Computed values

| Crystal | Case | Theory | Remark | Result |
|---|---|---|---|---|
| amorphous Si3N4 with 4.3 NH2 and 4.3 NH per nm² | etch step (*N)2(*NH)Si(NH2) + HF(g) + HF(g) → (*N)2(*NH)SiF + HF(g) + NH3(g) (HF replacing NH2, with a second HF as the proton's relay), at the Si that starts bonded to N at 1.71, N at 1.71, N at 1.81 and N at 1.85 Å, whose 1.71 Å bond breaks, 1.16 nm² cell | r2SCAN+rVV10 | its edge-sharing tetrahedra may be unusually reactive; one patch of a glass that a learned potential made; one site of one small amorphous model; the surface is metastable, as it has a lower form | highest occupied eigenvalue of the reacted slab, referenced to the vacuum level, with no gas-phase products present -4.74 eV; lowest unoccupied energy level of the slab relative to vacuum after the reaction step and removal of any gaseous product -0.88 eV; outward surface dipole change per cell from before to after the step, with any gas-phase product removed -0.15 e Å |
| aminated monoclinic HfO2(001), with 3.8 bridging NH2 and 3.8 bridging OH per nm² | reaction N-H* + SiH3(NiPr2) → N-SiH3* + HNiPr2 (first ligand exchange), computational cell spanning 1.06 nm^2 | r2SCAN+rVV10 | - | position of the slab's highest filled level on the vacuum scale following the reaction and release of any volatile product -6.03 eV; slab LUMO energy relative to vacuum after the reaction step (any gaseous product removed) -2.35 eV; Δμ_z per cell (z outward, surface after the step minus surface before, any gaseous product removed) -0.31 e Å |
| α-quartz SiO2(0001), fully dehydroxylated, Si–O–Si bridged | etch step (*O)SiF3 + HF(g) → *OH + SiF4(g) (HF breaking the last Si-O back bond; once the site has reacted with 3 HF), lateral cell size: 1.44 nm² | r2SCAN+rVV10 | one edge is a state of the slab's back | highest occupied level of the slab relative to the vacuum level before reaction -8.59 eV; energy of the lowest unoccupied state of the initial slab, referenced to vacuum -2.35 eV; highest occupied eigenvalue of the reacted slab, referenced to the vacuum level, with no gas-phase products present -8.22 eV |
| pristine (111) facet of bixbyite-phase In2O3 | etch step *In + *OH + HF(g) → *In-F + H2O(g) (HF turning OH into H2O; once the site has reacted with 1 HF), lateral cell size: 1.78 nm² | r2SCAN+rVV10 | - | highest occupied level of the slab relative to the vacuum level before reaction -6.40 eV; energy of the lowest unoccupied state of the initial slab, referenced to vacuum -5.01 eV; highest occupied eigenvalue of the reacted slab, referenced to the vacuum level, with no gas-phase products present -6.66 eV; lowest unoccupied energy level of the slab relative to vacuum after the reaction step and removal of any gaseous product -5.27 eV |
| hydroxylated monoclinic ZrO2 (001) with a bridging OH density of 7.5 nm⁻² | reaction O-Zr(NMe2)3* + H2O → O-Zr(NMe2)2(OH)* + HNMe2 (co-reactant's ligand exchange; following O-H* + Zr(NMe2)4 → O-Zr(NMe2)3* + HNMe2; the grafted Zr is bonded to two O and one OH of the surface), computational cell spanning 1.07 nm^2 | r2SCAN+rVV10 | - | position of the slab's highest filled level on the vacuum scale following the reaction and release of any volatile product -5.25 eV; slab LUMO energy relative to vacuum after the reaction step (any gaseous product removed) -2.08 eV; Δμ_z per cell (z outward, surface after the step minus surface before, any gaseous product removed) 0.10 e Å |
| (110) surface of silicon with every outermost atom terminated by a single fluorine atom | etch step H(g) → H (on the site's own Si), with the surface's Si-Si parted (the first reaction of H• near the Si-Si back bond of (*Si)(*SiF)SiF2; once the site has reacted with 1 F2), lateral cell size: 1.25 nm² | r2SCAN+rVV10 | its k-points omit Γ, so the gap may be too wide | highest occupied level of the slab relative to the vacuum level before reaction -7.08 eV; energy of the lowest unoccupied state of the initial slab, referenced to vacuum -5.07 eV |
| Ge(100)-(2×1), with one F on each dimer atom | etch step (*Ge)2(*GeF)GeF + Cl2(g) → (*Ge)2GeClF + *GeClF (Cl2 breaking the Ge-Ge dimer bond), 1.28 nm² cell | r2SCAN+rVV10 | its k-points omit Γ, so the gap may be too wide | highest occupied level of the slab relative to the vacuum level before reaction -7.30 eV; energy of the lowest unoccupied state of the initial slab, referenced to vacuum -5.94 eV |
| AlN(10-10), with one F on each top Al and one H on each top N | etch step *Al + *NH2 + HF(g) → *Al-F + NH3(g) (HF turning NH2 into NH3; once the site has reacted with 1 HF), 0.93 nm² cell | r2SCAN+rVV10 | - | highest occupied level of the slab relative to the vacuum level before reaction -8.25 eV; energy of the lowest unoccupied state of the initial slab, referenced to vacuum -3.05 eV; highest occupied eigenvalue of the reacted slab, referenced to the vacuum level, with no gas-phase products present -9.04 eV; lowest unoccupied energy level of the slab relative to vacuum after the reaction step and removal of any gaseous product -3.78 eV |
| otherwise H-terminated Si(001)-(2×1) | reaction F* + H* → HF(g) (recombinative desorption) at facing atoms of two dimer rows (Ge-F and Ge-H), computational cell spanning 2.36 nm^2 | r2SCAN+rVV10 | its k-points omit Γ, so the gap may be too wide | highest occupied level of the slab relative to the vacuum level before the reaction -5.55 eV; E_LUMO of the slab vs. vacuum (before the step) -3.57 eV |